Simulation summary

Cs2Pb2Br5Cl [I4/mmm] was studied in GGA-PBEsol (remark: doubtful: the cell and its end members may not have kept one structure), where its CsPbBr3–CsPbCl3 mixing energy (Pm-3m endmembers as reference) equals 1.122 meV atom⁻¹.
A (11-20) surface slab of VN (vanadium nitride) (thickness t ≈ 8 Å) was studied in GGA-PBE (remark: doubtful), where its DOS within ~0.2 eV of EF equals 0.624 states/eV per atom.
Within DFT-LDA, Pt2InAs(100) [Pmn21] (thickness t = 3.7 Å) is found to have an avg. NN distance rNN of 2.501 Å, a slab thickness between the outermost nuclei of 2.876 Å and a closest atom–atom distance of 2.445 Å.
Within GGA-PBEsol, the (11-20) surface of Cs2PtCl3I3 [R3m] (4.0 Å film) is found to have an EA of 4.14 eV.
K2NaSb [P63mc] was studied in r2SCAN meta-GGA, where its me* equals 0.14 m₀.
Within r²SCAN+D3(BJ), a neutral Te vacancy (6-fold site) in a sheet of Sb4S3SeTe2 (20-atom cell, from the pure elements) (remark: doubtful: it includes the strain energy of another functional's geometry) is found to have a formation energy E_f of 1.44 eV.
Within HSE06@PBE, the (11-20) surface of ZnCdSe2 [R3m] (6.2 Å film) is found to have an EA of 3.70 eV.
Within GGA-PBE, InGaAsSb(100) [Pmm2] (thickness t = 6.6 Å) is found to have an EA of 4.47 eV.
A (010)-oriented surface of SiO2 (silica) [Pna21] (thickness t = 7.1 Å) was studied in PBE+D3, where its ionisation energy equals 8.11 eV. As measured, SiO2 (amorphous) has an ionisation energy of 9.4 eV.
Within GGA-PBE, the point defect Au(Cu) (5-fold site) in SrCu2Sb2 [P4/nmm] (x_Au = 25%) is found to have a DOS within ~0.4 eV of EF of 0.284 states/eV per atom.
Within r2SCAN meta-GGA, the point defect Pb(In) (site 4 of 4) in In2GaN3 [P3m1] (1 of 12 replaced) (remark: doubtful: it includes the strain energy of another functional's geometry) is found to have a substitution energy E_sub of 2.27 eV.
Within rSCAN, a sheet of Al5GaTe3Se3 (remark: doubtful) is found to have an EA of 3.52 eV.
The (10-10) surface of NiAuSn2 [P-3m1] (10.9 Å film) was studied in GGA-PBEsol, where its theoretical energy band gap equals 0.00 eV.
Within rev-vdW-DF2, P substituting for Te (next to 3 Sb) in hexagonal Ge2Sb2Te5 [P-3m1] (5% P) is found to have a theoretical widest gap in the density of states around EF of 0.278 eV and a theoretical E_gap (HOMO-LUMO) of 0.000 eV. In the lab, undoped Ge2Sb2Te5 (hexagonal, P-3m1) shows an optical gap of 0.5 eV.
A (101)-oriented surface of LiMgN (lithium magnesium nitride) [P42/mmc] (thickness t = 5.8 Å) was studied in GGA-PBEsol, where its avg. NN distance rNN equals 2.083 Å, its slab thickness between the outermost nuclei equals 4.346 Å and its closest atom–atom distance equals 2.045 Å.
Within HSE06@PBE, In3AlGaP3As2 [Cm] is found to have a theoretical energy band gap of 1.20 eV.